{"compound": "Nb adatom on free-standing graphene with a hexavacancy (one six-membered ring missing) whose 6 rim atoms are replaced by O", "method": "RPBE on r2SCAN+rVV10 geometries", "remark": "the same calculation in r2SCAN+rVV10 missed its lab check", "maximum binding energy over all sites, relative to the free atom (positive = bound) [eV]": 0.78, "energy change from an adatom on the pristine sheet to the most stable site [eV]": -0.06}
{"compound": "oxygen vacancy near the a-HfO2/a-InGa3Zn2O8 interface", "system": "6.3 Å into the amorphous InGa3Zn2O8 from interface 1, total charge +2, reaction: H in the O vacancy + H on a nearby anion → the vacancy + H2", "method": "r2SCAN", "remark": "one path at one site in one model; the H2 is bound to the site; a doubtful saddle; the end was held apart, and is no minimum; no saddle lies above both ends; only H's modes are counted; not checked against measurements", "ZPE correction to E_a,fwd with ordinary hydrogen (protium) [eV]": -0.115, "zero-point energy correction to the forward activation energy, with deuterium [eV]": -0.081, "ΔZPE of the reverse barrier with hydrogen [eV]": 0.000, "zero-point vibrational energy correction to the reverse activation barrier, deuterium isotope [eV]": 0.000, "ZPE correction to the reaction energy (H) [eV]": -0.115, "zero-point vibrational energy (ZPVE) correction to the energy of reaction, deuterium case [eV]": -0.081}